First-principles data

a-InGaZnO4 model prepared by cooling at 3 K/ps, O atom (neighbours Zn at 2.00 Å (which has 4 O), In at 2.02 Å (5 O), In at 2.11 Å (6 O); 2.62 Å from the defect) at an O vacancy holding two H (charge 0; as two H on metals; the missing O was bonded to 2 In and 1 Ga; nearest metals Ga at 1.9 Å, In at 2.0 Å, In at 2.5 Å, Zn at 3.1 Å and Ga at 3.4 Å)
functional: LAK ΔSCF on r²SCAN geometries
remark: not checked against measurements; a learned potential made the glass
O 1s core-level shift (CLS) from the mean O binding energy in the pristine film: -0.68 eV